DFT results

a Ga dangling bond (backed by two As and one O) near the interface of Al2O3 on Ga-terminated GaAs(001), 0.5 Å into the GaAs from interface 2, the lower cation-terminated (001) face of GaAs against Al2O3 by HISS (remark: one site in one model; the same calculation in HSE06 failed its lab check on Si and SiC) => transition level above valence band of GaAs (+1/0) 1.04 eV, transition level above valence band of GaAs (0/-1) 1.34 eV